Computed values

Within PBE, a neutral iridium vacancy defect (Vac_Ir) (site 2 of 2) in ZrTaIr2Si2 [Pmn21] (24-site supercell) is found to have a density of states within about 0.4 eV of the Fermi level of 0.528 states/eV per atom.
Within PBEsol, a neutral titanium-on-ruthenium antisite defect (Ti_Ru) (next to 2 Nb and 6 Ti) in Ti5NbRu6 [I4/mmm] (24-site supercell) (remark: doubtful) is found to have a density of states within about 0.4 eV of the Fermi level of 0.468 states/eV per atom.
Within PBE+SOC, lithium on a lattice site (Li_Ag) in 3C-Ag (12.5% Li-doped) is found to have a density of states within about 0.4 eV of the Fermi level of 0.303 states/eV per atom.
A neutral H interstitial in cubic Laves phase SrPd2 [Fd-3m] (24-atom cell) was studied in PBE, where its density of states within about 0.4 eV of the Fermi level equals 0.440 states/eV per atom.